| formula | symmetry | case | functional | remark | result |
|---|---|---|---|---|---|
| RuTi | Pm3̄m | nitrogen in an interstitial position, ground-state configuration, N adjacent to 2 Ru and 4 Ti, for NH₃ reacting to give dissolved N and free H₂ | PBEsol on rescaled r²SCAN geometries | not checked against measurements | E_sol (no ZPE) 0.83 eV; solution energy E_sol with r²SCAN ZPE 0.43 eV |
| TiAlN₂ | I4₁/amd | nitrogen-site cadmium, ordered alloy | PBEsol on r²SCAN geometries | not checked against measurements | dissolution energy of Cd with bulk Cd and N₂ as reference states 12.15 eV |
| amorphous Mo₂C with one added Zn atom | - | seeded in the largest open-volume sites and relaxed, site-averaged | PBEsol on r²SCAN geometries | not checked against measurements; a learned potential made the glass | dissolution energy relative to bulk Zn 1.53 eV |
| amorphous Ta₃N₅ with one added Mo atom | - | q = +3, midgap Fermi level, mean over the most stable site in each supercell | r²SCAN+rVV10 on r²SCAN geometries | not checked against measurements; a learned potential made the glass | dissolution energy relative to bulk Mo -2.02 eV; incorporation energy relative to an isolated Mo atom -8.01 eV |
| ZrN | Fm-3m | Sb on N's site, rich limits set by the pure elements or spontaneous vacancies, ignoring other compounds | optB86b-vdW on r²SCAN geometries | not checked against measurements | dissolution energy of Sb from bulk Sb (Zr-rich) 5.93 eV; dissolution energy of Sb from bulk Sb (N-rich) 8.75 eV |
| NbC | Fm-3m | B trapped at a vacancy of Nb, B next to 3 C, including the vacancy's formation, B taken from α-rhombohedral B, removed Nb referred to the pure element | r²SCAN | not checked against measurements; the defect's cell may have distorted, which slightly raises its energy | E_sol (no ZPE) 4.54 eV |
| amorphous ZrO₂ with one added Ir atom | - | q = -1, midgap Fermi level, mean over the most stable site in each supercell | DD-PBE0 on r²SCAN geometries | not checked against measurements; a learned potential made the glass | incorporation energy relative to an isolated Ir atom -2.49 eV |
| MoP | P-6m2 | Mg on Mo's site, rich limits set by the pure elements or spontaneous vacancies, ignoring other compounds | optB86b-vdW on r²SCAN geometries | not checked against measurements | dissolution energy of Mg from bulk Mg (Mo-rich) 1.55 eV; dissolution energy of Mg from bulk Mg (P-rich) 0.18 eV |
| IrO₂ | P4₂/mnm | argon in an interstitial position, preferred site, Ar with 6 O and 6 Ir as neighbors, referenced to gas-phase Ar | r²SCAN+rVV10 on rescaled r²SCAN geometries | not checked against measurements | E_sol (no ZPE) 8.92 eV; solution energy E_sol with r²SCAN ZPE 8.98 eV |
| TaC | Fm-3m | Rh on Ta's site, rich limits set by the pure elements or spontaneous vacancies, ignoring other compounds | optB86b-vdW on r²SCAN geometries | not checked against measurements | dissolution energy of Rh from bulk Rh (Ta-rich) 2.96 eV; dissolution energy of Rh from bulk Rh (C-rich) 2.36 eV |
| HfB₂ | P6/mmm | hafnium-site scandium | RPBE on r²SCAN geometries | not checked against measurements; may not be converged with the cell's size | heat of solution of scandium (references: bulk Sc and bulk Hf) -0.05 eV |
| amorphous Ir₄₅Ta₅₅ with one added Bi atom | - | seeded in the largest open-volume sites and relaxed, site-averaged | PBEsol on r²SCAN geometries | not checked against measurements; a learned potential made the glass | dissolution energy relative to bulk Bi 1.99 eV; insertion energy at the transition state of the easiest hop, with respect to bulk Bi 3.61 eV |
| amorphous Si₂N₂O with one added Rh atom | - | for q = 0, averaged over cells with only the lowest-energy site of each counted | DD-PBE0 on r²SCAN geometries | not checked against measurements; a learned potential made the glass; the guest binds to a flaw of the glass in some cells | incorporation energy relative to an isolated Rh atom -2.72 eV |
| IrSi | Pnma | iridium-site niobium | RPBE on r²SCAN geometries | not checked against measurements | heat of solution of niobium (references: bulk Nb and bulk Ir) 0.74 eV |
| AuAl₂ | Fm3̄m | gold-site iridium, chemical potentials bounded by the elemental phases or spontaneous vacancy formation, competing compounds not considered | r²SCAN | not checked against measurements | dissolution energy of Ir from bulk Ir (Au-rich) -1.11 eV; dissolution energy of Ir from bulk Ir (Al-rich) -2.56 eV |
| Nb₄N₃ | I4/mmm | nitrogen-site palladium, lowest-energy inequivalent site | PBEsol on r²SCAN geometries | not checked against measurements | dissolution energy of Pd with bulk Pd and N₂ as reference states 6.94 eV |